Crystal  Symmetry  Case  Functional  Remark  Surface energy γ [J/m²]
Al5LiSb4Te2(230) surface  C2  -  r²SCAN+rVV10  may be polar  0.68
Zr2Hf2N5H(10-1) surface  C2  -  DFT (PBEsol)  -  1.77
B82-AlZr2(10-13) surface  -  -  r2SCAN meta-GGA  -  1.94
GaMg15Ca7LiO24(10-13) surface  P3m1  -  r2SCAN meta-GGA  may be polar  1.24
Sc2MnRh  Fm-3m  (111) surface  r2SCAN meta-GGA  -  1.40
FeTbSi2(111) surface  P21/m  -  r2SCAN meta-GGA  -  1.35
TlGaTe2  I4/mcm  (321) surface  r²SCAN+rVV10  -  0.36
Cd3HgTeSe3(10-14) surface  R3m  -  r²SCAN+rVV10  -  0.47
AcCoAl  C2/m  (100) surface, no spin  r2SCAN meta-GGA  -  0.67
N3H12NaSn4F12(02-1) surface  P1  -  r2SCAN meta-GGA  -  0.22
AlRe4WTa2(101) surface  I4/mmm  -  r2SCAN meta-GGA  -  3.46
Al2Ti4ON(10-10) surface  P-3m1  -  r2SCAN meta-GGA  -  1.70
HfZnSr2O5(100) surface  Ima2  -  r2SCAN meta-GGA  -  0.87
Au6Mo2Ti2N3(0001) surface  R-3m  -  r2SCAN meta-GGA  -  0.90
Al2W3N6  Cmcm  (001) surface  r2SCAN meta-GGA  -  1.99
Ba3Cu2Se2F4  I4/mmm  (103) surface  r2SCAN meta-GGA  -  0.43
Cu3LaSeS2(021) surface  Pnma  -  r²SCAN+rVV10  perhaps lowered by a distortion  0.74
Nb2Hf3Si3(11-22) surface  P63/mcm  -  r2SCAN meta-GGA  -  2.24
Ca15Mg6Sb4As2S12  C2/m  (102) surface  r²SCAN+rVV10  -  0.67
Bi2Rh2Hf3(001) surface  I4/mmm  -  r2SCAN meta-GGA  -  0.06
CrGaO3(01-12) surface  R3c  -  r2SCAN meta-GGA  may be polar  1.62
YHfRe3Os  P63mc  (10-11) surface  r2SCAN meta-GGA  -  2.73
PtNa3O4(021) surface  P2/c  -  r2SCAN meta-GGA  -  0.90
Pt3Ta(201) surface  Pmmn  -  r2SCAN meta-GGA  -  2.21